Compound & Space group & System & Method & Remark & Result & lab value \\
\hline
bare (0001) face of ruthenium & - & reaction Hf(NEtMe)4 → Hf(NEtMe)3* + NEtMe* (Hf(NEtMe)4 = tetrakis(ethylmethylamido)hafnium) at a full inhibitor layer of butanethiol (bound by BuSH → C4H9S* + ½ H2; 5.7 per nm²), 1.57 nm² supercell, gas pressure 10 Pa & transition-state theory on rev-vdW-DF2//r²SCAN+rVV10 & not checked against measurements; a surface atom is drawn up, over an unknown barrier; from a constrained structure, not a true saddle; the final products' energy is unknown; the top may be a constrained point on the way into the layer; with estimated vibrations & log10 of the net turnover frequency in s⁻¹ at 150 °C, neglecting competing reactions -90.4; log10 of the net turnover frequency in s⁻¹ at 250 °C, neglecting competing reactions -74.4; log10 of the net turnover frequency in s⁻¹ at 350 °C, neglecting competing reactions -63.6 & - \\
low-density amorphous structure of InGaZnO$_{4}$ at 5.24 grams per cubic centimetre & - & O atom (bonded to 2 Ga and 2 Zn; to 2 Ga and 1 Zn without the defect; 2.51 Å from the defect) at an O vacancy holding one H (charge -1; as H on metal; the missing O was bonded to 1 In, 1 Ga and 1 Zn; nearest metals In at 1.5 Å, Ga at 1.7 Å, Zn at 1.9 Å, Zn at 3.4 Å and Zn at 3.4 Å) & r2SCAN & such values missed their lab check; a learned potential made the glass; metals trap two of the electrons, and in HSE06 such forms are almost never as stable as charge +1 & ¹⁷O quadrupole coupling constant (C_Q) 4.77 MHz; quadrupolar asymmetry parameter η$_{Q}$ 0.23 & - \\
β-silicon nitride & P6$_{3}$/m & V$_{Si}$ center, most favourable atomic arrangement for each defect charge & r2SCAN & the supercell may bias an open shell's anisotropy; not checked against measurements & P$_{min}$ (q = -1, E$_{F}$ at VBM), lowest principal value of the elastic dipole tensor P$_{ij}$ (P > 0 for expansion) -10.0 eV; elastic dipole P$_{mid}$ (intermediate eigenvalue, positive for outward expansion of the crystal), charge -1, E$_{F}$ = VBM 0.5 eV; largest principal value of the elastic dipole tensor in charge state -1 with the Fermi level at the VBM (positive for lattice expansion) 3.5 eV & - \\
monoclinic hafnium dioxide & P2$_{1}$/c & V$_{Hf}$-V$_{O}$ pair, charge -3, spin 1/2, on the O site with 3 Hf at a mean 2.08 Å, about C1 symmetry, nucleus: Hf with 6 O at 2.04 to 2.24 Å, 3.38 Å from the atom with the most spin & PBEsol on HSE06 geometries & hardly checked against measurements for such a metal; the orbital term is left out, and may be large; the isotropic part lacks core polarization & isotropic hyperfine coupling constant of ¹⁷⁷Hf 158 MHz; b(¹⁷⁷Hf) in A∥ = a + 2b 11.6 MHz & - \\
AlN(0001), with NH2 on three in four of the top Al atoms and NH3 on the rest & - & reaction N-H* + Ru(acac)2(CO)2 → N-Ru(acac)(CO)2* + Hacac (Ru(acac)2(CO)2 = bis(acetylacetonato)dicarbonylruthenium), 1.00 nm² cell, gas at 10 Pa & transition-state theory on HSE06-D3(BJ)//r²SCAN+rVV10 & r2SCAN+rVV10 missed its lab check on sticking probabilities; a higher saddle may lie on the way; no saddle was found; the polar slab has an unscreened field & log10 of the reactive sticking coefficient at 250 °C -11.9 & - \\
lone Pd adatom on W-terminated WC(0001) with nothing else adsorbed & - & prior to any reaction with the substrate & RPBE & the same calculation in r2SCAN+rVV10 missed its lab check & energy released on adsorbing a free atom from vacuum (positive if exothermic) 3.79 eV & - \\
Cu(100) (clean surface) & - & ordered monolayer of the phosphonic acid C10H6F17O3P (R-PO(OH)2 → RPO3H* + ½ H2, R = 1H,1H,2H,2H-perfluorodecyl), surface density 2.63 molecules per nm², 1 in each cell & optB88-vdW on rev-vdW-DF2 geometries & not checked against measurements & reaction energy per molecule relative to the uncoated surface and gas-phase molecules (negative = favorable) -2.81 eV & - \\
Mg substituting for one Mo atom at a depth of 4.4 Å in Mo(110) & - & - & BEEF-vdW on rescaled rev-vdW-DF2 geometries & the same calculation in rev-vdW-DF2 missed its lab check on pure metals & formation energy of substitutional Mg on the Mo site (referenced to the elemental solids) 0.75 eV & - \\
Si0.5Ge0.5(100)-(2×1), with one H on each dimer atom, after adsorbing 0.8 HF per nm² & - & removal of one surface atom as GeH2(g), 1.23 nm² cell & RPBE//r²SCAN+rVV10 & not checked against measurements; a rebuilt layer, which a real surface needn't reach; an upper bound; one random arrangement of the alloy & removal energy at the easiest site found, with any ligands taken from the surface 2.87 eV & - \\
reaction of H$_{3}$O⁺(aq) with the SiO$_{2}$ model cluster Si(OH)$_{2}$F-OSiH$_{3}$ that hydrolyzes the Si–O bond & - & extra explicit waters: 6, etchant: 1 M, mechanism: associative & LC-ωPBE-D3(BJ)/SMD//B3LYP-D4 & this method missed its lab check; probably too high, as the hydronium must stay beside the bond & Gibbs free energy barrier at 25 °C (largest rise from the reactants or any preceding minimum) 70.2 kJ/mol; log10 k (Eyring, per bond, k in s⁻¹, 25 °C, 1 M etchant) 0.5 & - \\
NH$_{2}$/H-terminated Si(100)-(2×1) (one of each per dimer, all NH$_{2}$ on the same side of the dimer row) & - & reaction BuSH → SBu* + H* (by S-H scission, opening one of the surface's Si-Si bonds; BuSH = butanethiol), 1.18 nm² of surface per supercell & r²SCAN+rVV10 & not checked against measurements & energy change of reaction from isolated reactants to adsorbed products -0.86 eV & - \\
(111) face of TiN with a full O adlayer, one-third H-capped, occupying the positions of the missing next N layer & - & surface O atom (bonded to 3 Ti, and to Zr of the adsorbate; 0.1 Å above the adsorbate-free surface's top heavy atom) beside intact adsorbed ZrCl4, surface coverage 1.08 nm⁻² & RPBE ΔSCF on r²SCAN+rVV10 geometries & its lab check passed, but had no case like this; an idealized termination & O 1s BE (vs. E$_{F}$, one-point calibration to experiment) 531.18 eV & - \\
an isolated pair of neutral Li and W atoms & - & lowest electronic state found, head-on collision, by centre-of-mass energy & scalar-relativistic ωB97M-V & not checked against measurements & minimum interatomic separation R$_{min}$ in a collision at 300 eV 0.533 Å; minimum interatomic separation R$_{min}$ in a collision at 1000 eV 0.3487 Å; minimum interatomic separation R$_{min}$ in a collision at 3000 eV 0.219 Å & - \\
unsaturated bond on a Ge atom bonded to three other Ge atoms, close to the interface of SiO$_{2}$ on Ge(001) & - & 0.7 Å into the Ge from interface 1, total charge 0, reaction: Ge• + H2O → Ge-OH + H & r2SCAN & one path at one site in one model; a route with other bond changes is lower; the released atom ends up bonded, not free; an end point may not be fully relaxed; more than one step, with one saddle converged; not checked against measurements & energy at the top of the minimum-energy path relative to the unreacted neutral dangling bond and isolated H$_{2}$O 1.70 eV & - \\
amorphous multicomponent oxide with In, Ga and Zn cations in a mole ratio of 10:1:1 & - & In atom (bonded to 5 O; 3.65 Å from the defect) at interstitial H (charge +1; as a hydroxyl; nearest metals In at 2.6 Å, In at 2.6 Å, Ga at 2.7 Å, In at 3.1 Å and Zn at 3.2 Å) & HSE06 on r²SCAN geometries & such values missed their lab check, which had only other elements; a learned potential made the glass & C_Q(¹¹⁵In) -137 MHz & - \\
B substituting for one Ta atom at a depth of 4.6 Å in Ta(110) & - & - & rev-vdW-DF2 & - & B height above the topmost atoms of the clean surface -4.31 Å; distance of B from the ideal lattice position 0.54 Å; shortest B–Ta distance 2.49 Å; QTAIM charge of B -1.07 e; max. host atom displacement 0.19 Å & - \\
tetragonal Cd$_{2}$Ge$_{2}$Sr & I4/mmm & cell and coordinates from the r²SCAN meta-GGA & LAK & - & average carrier speed at the Fermi level 6.33 ×10⁵ m/s & - \\
wz-AlN with a cation-site La concentration of 8.33% & - & (0001) film, -1% biaxial strain, one Al$_{44}$La$_{4}$N$_{48}$ SQS, single-domain & r2SCAN & not checked against measurements & piezoelectric stress constant e33 1.28 C/m2; piezoelectric stress constant e31 -0.62 C/m2; piezoelectric stress constant e15 -0.49 C/m2; clamped-film piezoelectric coefficient e$_{31}$,f -1.01 C/m2 & - \\
rutile stannic oxide & - & H$_{O}$ center & HSE06 + a hydrogenic model with r²SCAN's band mass & the host's gap may be too narrow; this method missed its lab check & donor level (0/1+) above E$_{v}$ 2.84 eV; donor level (0/1+) below E$_{c}$ 0.03 eV & SnO2 (P42/mnm): defect level below the conduction band = 50 meV, or 0.05 eV (single crystal, for H, donor) \\
reaction Mo(N(CH3)2)4* → Mo(N(CH3)2)3* + N(CH3)2* on Si-terminated tetragonal MoSi2(112) precovered with 6.1 Cl per nm² & - & slab area 1.65 × 10⁻¹⁴ cm² per cell & optB88-vdW//rev-vdW-DF2 & the same calculation in rev-vdW-DF2 missed its lab check on clean surfaces' barriers; the surface itself rearranges; the layer rearranges into a higher form than its reference, and a lower one may exist; the search may have missed a lower arrangement of the layer; may include a further rebuilding of the surface; any barrier to entering the layer is left out & transition-state level on the energy profile, with the gas-phase reactant as zero -0.14 eV & - \\
amorphous Al2O3 with 7.2 OH per nm² & - & reaction C3H7O* + H* → iPrOH at a full inhibitor layer of isopropanol (bound by iPrOH + OH* → C3H7O* + H2O; 3.6 per nm²), 1.11 nm² cell & HSE06-D3(BJ)//r²SCAN+rVV10 & r2SCAN+rVV10 missed its lab check on layers' densities and losses; one patch of a glass that a learned potential made; the slab has a lower form & reaction barrier 0.82 eV; reaction energy before product desorption 0.35 eV; E$_{rxn}$, separated final state 1.22 eV; energy of desorption of the volatile product 0.87 eV & - \\
4H-silicon carbide & - & Mg$_{Si}$-V$_{C}$ pair, 4H polytype, charge -1, spin 1/2, on the hexagonal site of C and the quasi-cubic site of Si, about Cs symmetry, nucleus: Si with 3 C at 1.87 to 1.91 Å, 3.2 Å from the atom with the most spin, mean of 2 alike & r²SCAN on HSE06 geometries & the isotropic part lacks core polarization & A$_{iso}$(²⁹Si) -75.7 MHz; ²⁹Si dipolar hyperfine coupling T (A∥ = a$_{iso}$ + 2T) -10.1 MHz & - \\
otherwise bare GaN(10$\bar{1}$0) surface under +3.0% biaxial strain & - & reaction CH3* + H* → CH4(g) (recombinative desorption) at two bonded surface atoms (Ga-CH3 and N-H), slab model with a 1.40 nm² lateral cell & rev-vdW-DF2//r²SCAN+rVV10 & r2SCAN+rVV10 missed its lab check on barriers & activation energy E$_{a}$ 2.28 eV; backward barrier from the adsorbed products 1.02 eV & - \\
tetragonal (P42/nmc) ZrO2 with Sc on 6.25% of the cation sites and V on 6.25% of the cation sites & - & stress-free, one quasi-random Zr28Sc2V2O64 cell & PBEsol & not checked against measurements; the tetragonal cell is distorted, and is tetragonal only on average; the cell is held, and may deform if free & average high-frequency dielectric constant ε$_{∞}$ 5.64 & - \\
dipolar dissociation (DD) channel e⁻ + PO(OH) → [OH]⁻ + [PO]⁺ + e⁻ (gas phase) & - & - & PBE0-D3(BJ)//ωB97X-D3(BJ) & not checked against measurements & thermodynamic threshold (T = 0 K) 11.68 eV & - \\
gaseous RhMe3 & - & name: trimethylrhodium & binary-encounter-Bethe (BEB) theory on Hartree-Fock orbitals with an ωB97M-V threshold & not checked against measurements; Hartree-Fock's electronic state may differ from DFT's & electron-impact total ionization cross section (TICS) at 10 eV 0.395 Å²; electron-impact total ionization cross section (TICS) at 12 eV 1.02 Å²; electron-impact total ionization cross section (TICS) at 15 eV 2.69 Å²; electron-impact total ionization cross section (TICS) at 20 eV 6.22 Å²; electron-impact total ionization cross section (TICS) at 30 eV 10.9 Å²; electron-impact total ionization cross section (TICS) at 50 eV 14.7 Å² & - \\
Si$_{2}$Cl$_{6}$ adsorbed on dehydrated a-SiO$_{2}$ with strained, exposed Si sites and a free OH density of 1.4 nm⁻² & - & not dissociated, surface concentration 0.69E14 cm-2 & r²SCAN+rVV10 & one small patch, and a learned potential made the glass; the surface is metastable, as it has a lower form; at best metastable, as a reacted form is lower in r2SCAN+rVV10 & shortest nonbonded Cl···H distance between adsorbate Cl and surface H 2.64 Å; largest change in d(Si–Si) from the free to the adsorbed molecule 0.026 Å; largest change in Si-Cl bond length on adsorption 0.018 Å & - \\
elementary step Ti(CH$_{3}$)Br$_{3}$* + * → TiBr$_{3}$* + CH$_{3}$* on Al-terminated Al$_{3}$Ti(110) & - & - & r²SCAN+rVV10//rev-vdW-DF2 & the same calculation in rev-vdW-DF2 missed its lab check; a stray imaginary mode, so a lower structure may lie near; may include the slab's own magnetism; no saddle was found on the path & activation energy along the proposed path, from the adsorbed reactant 0.43 eV & - \\
aqueous-phase ligand substitution step [MoO$_{2}$F$_{3}$(OH)]²⁻ + HF ⇄ [MoO$_{2}$F$_{4}$]²⁻ + H$_{2}$O & - & - & DLPNO-CCSD(T)/CBS//B3LYP-D4 plus ωB97M-V/SMD solvation with no outer waters & not checked against measurements, and ωB97M-V/SMD's mean absolute error on binding constants is 8.1 log units & log10 equilibrium constant (25 °C) 7.8 & - \\
an O vacancy in amorphous In-Ga-Zn oxide (In:Ga:Zn = 1:3:2) & - & 168-atom sample no. 3 & DD-PBE0 + transition-state theory with r²SCAN prefactors & a learned potential made the glass; not checked against measurements; the highest saddle's energy is only estimated & lg(D / cm² s⁻¹) at 100 °C for q = +2 -18.8; lg(D / cm² s⁻¹) at 200 °C for q = +2 -15.0; lg(D / cm² s⁻¹) at 300 °C for q = +2 -12.7; lg(D / cm² s⁻¹) at 400 °C for q = +2 -11.1 & - \\
the reaction CH3NC(CH3)NCH2* + O* → CH3NC(CH3)NCH* + OH* on Ir(111) & - & - & optB88-vdW//rev-vdW-DF2 & the same calculation in rev-vdW-DF2 missed its lab check & energy barrier measured from the isolated adsorbed reactants 1.39 eV & - \\
rock-salt GaN doped with 25 at.% Y (cation basis) & - & no applied stress, one SQS realization with cell contents Ga$_{36}$Y$_{12}$N$_{48}$ & PBEsol & the same calculation in r2SCAN+rVV10 missed its lab check & E − E$_{wz}$ 482.7 meV per formula unit & - \\